Calculated properties

* lone Ni adatom on a single pseudomorphic Ni layer supported on Cu(100): transition-state theory on r²SCAN+rVV10 with PBEsol's prefactor (remark: not checked against measurements; the added element's arrangement is assumed; the prefactor is assumed, and may be tenfold off) exchange frequency per pathway with a surface atom at 25 °C 90 s⁻¹, exchange frequency per pathway with a surface atom at 100 °C 13000 s⁻¹, exchange frequency per pathway with a surface atom at 250 °C 3.6e+06 s⁻¹, exchange frequency per pathway with a surface atom at 400 °C 8.1e+07 s⁻¹